DFT results

Q: What does MACE-MPA-0 (machine-learned potential) give for the (11-20) surface of SrZrO2 (space group R3m) (5.5 Å film)?
A: The surface energy is 0.46 J/m2.

Task: estimate the LDA result for a (110)-oriented film of CuGaAl (film thickness ~8 Å).
Answer: density of states within about 0.2 eV of the Fermi level 0.481 states/eV per atom

Q: What does LDA give for a 2D sheet of alpha-GeS (2-layer slab) (remark: doubtful)?
A: The mean electron mass is 0.28 m_e.

Task: estimate the HSE06 result for the (110) surface of tetragonal SiS2 (space group I-42d) (11.4 Å film).
Answer: calculated smallest direct gap 3.554 eV

Q: What does PBE give for a (110)-oriented film of TaNi2 (thickness ≈ 11 Å, Al substituted for the outermost Ni)?
A: The work function is 4.15 eV.

Task: estimate the PBEsol result for the YNi2B2C(100) surface (space group I4/mmm) (film 7.0 angstroms in thickness).
Answer: work function 4.19 eV

Task: estimate the PBE result for an As_C center (next to 1 Si and 3 Ta) in TaSiC2 (space group P6_3mc) (sublattice concentration 1/16).
Answer: lattice constant a 3.218 Å, lattice constant c 11.42 Å, mean distance from the doped site to its 4 nearest neighbours 2.449 Å and change in volume per atom 2.976 %

Task: estimate the LDA result for the Co2NiSi6(11-20) surface (space group P-3m1) (film 3.8 angstroms in thickness).
Answer: work function 4.87 eV

Q: What does r2SCAN give for P substituting for C (3-fold site) in MoSiC2 (space group P63mc) (25% P)?
A: The density of states within about 0.4 eV of the Fermi level is 0.525 states/eV per atom.

Q: What does PBEsol give for the Cu2Al3(0001) surface (space group P-3m1) (film 15.0 angstroms in thickness)?
A: The surface energy is 1.34 J/m2.

Q: What does PBE give for Sn3SiO8 (space group C2)?
A: The mean electron mass is 0.30 m_e.

Q: What does PET-MAD-S 1.6 (machine-learned potential) give for the SnSi2CGe2(11-20) surface (space group P3m1) (film 5.6 angstroms in thickness)?
A: The surface energy is 1.22 J/m2.

Task: estimate the LDA result for defect chalcopyrite CdAl2Te4 (space group I-4).
Answer: lattice constant a 6.067 Å and lattice constant c 11.73 Å
In experiments on it, a = 6.011, c = 12.21 Å (defect chalcopyrite, 298 K, structure assignment uncertain).

Task: estimate the WC result for a (001) film of Hg (about 8 Å thick).
Answer: ionization energy 5.44 eV

Q: What does LDA give for the (11-20) surface of HfTaC2 (space group R-3m) (6.3 Å film) (remark: doubtful)?
A: The density of states within about 0.2 eV of the Fermi level is 0.439 states/eV per atom.

Q: What does PBEsol give for the ZrSiSe(100) surface (space group P4/nmm) (film 7.2 angstroms in thickness)?
A: The ionization energy is 4.70 eV.

Task: estimate the PBE+D3(BJ) result for AuInGe2N4 (space group I-4).
Answer: density of states within about 0.4 eV of the Fermi level 0.060 states/eV per atom

Task: estimate the HSEsol result for rock-salt BaTe.
Answer: calculated band gap 2.12 eV

Q: What does r2SCAN give for Al6PAs5 (space group Pm)?
A: The mean distance from Al to its 4 nearest neighbours is 2.443 Å.

Task: estimate the PBEsol result for a P_N center in orthorhombic KCNS (sublattice concentration 1/8).
Answer: substitution energy 1.83 eV

Task: estimate the PBE result for MgSnO3 (space group R32).
Answer: density 5.437 g/cm³, mean distance to the nearest neighbour 2.065 Å, lattice constant a 5.306 Å, lattice constant c 14.36 Å and mean distance from Mg to its 3 nearest neighbours 2.058 Å

Task: estimate the vdW-DF-C09 result for a Sn_Al center (next to 8 Al and 4 Nb) in TiNbAl6 (space group P4/mmm) (sublattice concentration 1/24) (remark: doubtful: it includes the strain energy of another functional's geometry).
Answer: substitution energy 1.01 eV

Task: estimate the LDA result for an In_Sn center (site 2 of 5) in NaSn2 (space group C2/m) (sublattice concentration 1/16) (remark: doubtful: it includes the strain energy of another functional's geometry).
Answer: substitution energy 0.10 eV

Q: What does LDA give for a 2D sheet of hexagonal MoTe2 (4-layer slab)?
A: The ionization energy is 5.05 eV.
Experiment gives MoTe2 (P63/mmc) an ionisation energy of 4.9 eV ((0001) face, photoemission).